Calculated properties

At the DFT (r2SCAN) level, Ta3V8Pt (space group No. 160) shows a PDOS(E_F) of tantalum 5d orbitals per eV per atom of Ta of 0.76, a PDOS(E_F) of vanadium 3d orbitals per eV per atom of V of 0.85 and a PDOS(E_F) of platinum 5d orbitals per eV per atom of Pt of 0.61.
According to r2SCAN+rVV10, UICl2 (space group No. 63) has a formation enthalpy of -2.0 eV/atom.
At the r2SCAN+rVV10 level, La3CBi (space group No. 221) shows a colour parameter L* of 59, a colour parameter a* of 3, a colour coordinate b* of -11 and a CIELAB chroma of 11.
According to DFT (r2SCAN), CaAc2RhO6 (space group No. 14) has a μ_0M_s of 0.082 T.
At the r2SCAN+U level, Li4Fe3Cr3Nb2O16 (space group No. 8) shows an E_above_hull of 28 meV atom⁻¹ and a density of 4.57 g/cc.
At the DFT (r2SCAN) level, Mg6PtAu5 (space group No. 71) shows a ρλ product along the least favorable axis of 10.8 ×10⁻¹⁶ Ω m².
At the DFT (r2SCAN) level, LaBN (space group No. 63) shows a La-site V_zz of 11.7 ×10²¹ V/m², an EFG asymmetry (La) of 0.19, a La NQCC (absolute value) of 58.1 MHz, a highest La NQR frequency of 12.4 MHz, a B-site V_zz of -1.46 ×10²¹ V/m² and an EFG asymmetry (B) of 0.13.
At the DFT (r2SCAN) level, ScNiSi2 (space group No. 63) shows a λ at the reflectance dip of 650 nm and a reflectivity at the bottom of the spectral dip of 46 %.